Calculated properties

Compound & System & Method & Remark & Result \\
\hline
near-surface diffusion of atomic N into the Mo(100) slab & the most weakly bound atom of an adsorbed layer of 5.0 N atoms/nm² (4 per cell), with the others left on the surface, from its most stable site up to 2.15 Å deep to that 2.15 to 4.3 Å deep & BEEF-vdW + harmonic transition-state theory on rescaled rev-vdW-DF2 geometries and vibrations & not checked against measurements & decadic logarithm of the 200 °C rate coefficient in s⁻¹ -4.8; decadic logarithm of the 300 °C rate coefficient in s⁻¹ -1.7; decadic logarithm of the 400 °C rate coefficient in s⁻¹ 0.5 \\
amorphous H12Si108 (a-Si:H, 10 at.% H) & reaction Si-H + CH3OH → Si-OCH3 + H2 of one molecule with one Si-H bond, at one 1.5 Å bond picked as typical, with the attacked Si bonded to H at 1.50, Si at 2.38, Si at 2.39 and Si at 2.41 Å, and the leaving H to 1 Si & transition-state theory on r2SCAN+rVV10 & not checked against measurements; a learned potential made the glass; may be several orders of magnitude too high; no tunnelling or back reaction & log10 of the rate constant in s⁻¹ from the pre-reaction complex at 25 °C -28.4 \\
H diffusion into the Al-terminated NiAl(100) surface & the most weakly bound atom of an adsorbed layer of 10.6 H atoms/nm² (7 per cell), with the others left on the surface, from its most stable site up to 2.15 Å deep to that 2.15 to 4.3 Å deep, no tunneling & RPBE + harmonic transition-state theory on rescaled rev-vdW-DF2 geometries and vibrations & not checked against measurements & decadic logarithm of the 200 °C rate coefficient in s⁻¹ 4.7; decadic logarithm of the 300 °C rate coefficient in s⁻¹ 6.2; decadic logarithm of the 400 °C rate coefficient in s⁻¹ 7.3 \\
amorphous SiO_x network with stoichiometry x = 1.75 (represented by Si40O70) & reaction Si-O + HCl → Si-Cl + H-O of one molecule with one Si-O bond, at one 1.64 Å bond picked for a low product, with the attacked Si bonded to 3 O and 1 Si, and the leaving O to 2 Si at an angle of 139° to the bond & transition-state theory on r2SCAN+rVV10 & not checked against measurements; the glass is a bond-switching model; may be several orders of magnitude too high; rough, as the saddle's unstable mode wasn't resolved; no tunnelling or back reaction & log10 of the rate constant in s⁻¹ from the pre-reaction complex at 25 °C 4.3; log10 of the reaction rate per bond in s⁻¹ at 25 °C, in equilibrium with the gas at 1 bar -14.8 \\
hydrogenated amorphous silicon carbonitride (SiCN:H) with 21% H (modelled as Si46N32C26H28) & reaction Si-N + HCl → Si-Cl + H-N of one molecule with one Si-N bond, at one 1.73 Å bond picked as typical, with the attacked Si bonded to 2 N and 2 C, and the leaving N to 3 Si at angles of 121° and 122° to the bond & transition-state theory on r2SCAN+rVV10 & not checked against measurements; the glass is a bond-switching model; this glass's gap and easiest reactions may be those of defects; the attacked bond doesn't fully break; no tunnelling or back reaction & log10 of the rate constant in s⁻¹ from the pre-reaction complex at 400 °C 6.0; log10 of the reaction rate per bond in s⁻¹ at 400 °C, in equilibrium with the gas at 1 bar -9.5; log10 of the rate constant in s⁻¹ from the pre-reaction complex at 900 °C 8.9; log10 of the reaction rate per bond in s⁻¹ at 900 °C, in equilibrium with the gas at 1 bar -3.0 \\
F out-diffusion at the Si-terminated C49-TiSi2(021) surface & axes a < c < b, 1.2 F atoms/nm², from its most stable site up to 2.37 Å deep to that on the surface & rev-vdW-DF2 + harmonic transition-state theory & not checked against measurements; the real surface would probably be partly covered by its own adatoms; a host atom moved far off its site; metastable, as a structure with a displaced host atom lies lower & decadic logarithm of the 200 °C rate coefficient in s⁻¹ 9.5; decadic logarithm of the 300 °C rate coefficient in s⁻¹ 10.1; decadic logarithm of the 400 °C rate coefficient in s⁻¹ 10.5 \\
outward diffusion of N at the Si/Ti-terminated Ti5Si3(0001) surface & 2.1 N atoms/nm², from its most stable site 2.15 to 4.3 Å deep to that up to 2.15 Å deep & RPBE + harmonic transition-state theory on rescaled rev-vdW-DF2 geometries and vibrations & not checked against measurements & decadic logarithm of the 200 °C rate coefficient in s⁻¹ -19.6; decadic logarithm of the 300 °C rate coefficient in s⁻¹ -13.9; decadic logarithm of the 400 °C rate coefficient in s⁻¹ -9.9 \\
bulkward diffusion of O at tetragonal-phase MoSi2(110) (Mo/Si termination) & the most weakly bound atom of an adsorbed layer of 5.6 O atoms/nm² (3 per cell), with the others left on the surface, from its most stable site up to 2.15 Å deep to that 2.15 to 4.3 Å deep & r2SCAN+rVV10 + harmonic transition-state theory on rescaled rev-vdW-DF2 geometries and vibrations & not checked against measurements; metastable, as a structure with another adatom moved lies lower & decadic logarithm of the 200 °C rate coefficient in s⁻¹ -19.3; decadic logarithm of the 300 °C rate coefficient in s⁻¹ -13.7; decadic logarithm of the 400 °C rate coefficient in s⁻¹ -9.7 \\
near-surface diffusion of atomic O into the Ru(10-10) slab & the most weakly bound atom of an adsorbed layer of 4.3 O atoms/nm² (3 per cell), with the others left on the surface, from its most stable site on the surface to that up to 2.15 Å deep & r2SCAN+rVV10 + harmonic transition-state theory on rescaled rev-vdW-DF2 geometries and vibrations & not checked against measurements; rough, as the saddle is mainly a motion of other atoms; the saddle leads to a state with another adatom moved & decadic logarithm of the 200 °C rate coefficient in s⁻¹ -23.2; decadic logarithm of the 300 °C rate coefficient in s⁻¹ -16.9; decadic logarithm of the 400 °C rate coefficient in s⁻¹ -12.4 \\